DFT results

## gaseous GePhCl3⁻, doublet, anion of: trichloro(phenyl)germane
ωB97X-D3(BJ) results
Hirshfeld charge q(Ge): 0.25 e
Hirshfeld charge on the phenyl ligand: -0.29 e
least positive Hirshfeld charge at a single Cl center: -0.35 e
most positive chlorine Hirshfeld atomic charge: -0.26 e
Hirshfeld Nα − Nβ for the Ge atom: 0.47
Hirshfeld spin population on the phenyl ligand: 0.07

## gaseous GeCl(OEt), name: chloro(ethoxo)germanium
ωB97X-D3(BJ) results
Hirshfeld charge q(Ge): 0.39 e
Hirshfeld charge q(Cl): -0.21 e
Hirshfeld charge on the ethoxy ligand: -0.18 e

## gaseous GeEt2, name: diethylgermanium
ωB97X-D3(BJ) results
Hirshfeld charge q(Ge): 0.24 e
Hirshfeld partial charge of each Et group: -0.12 e

## gaseous Ge(SH)4, name: tetrakis(sulfanyl)germane
ωB97X-D3(BJ) results
Hirshfeld charge q(Ge): 0.29 e
Hirshfeld fragment charge per hydrosulfido ligand: -0.07 e